Simulation summary

r2SCAN+rVV10 run on Ga–Sb–Se glass (28 at.% Ga, 12 at.% Sb and 60 at.% Se) (remark: a learned potential made the glass) finished: density = 4.87 g/cc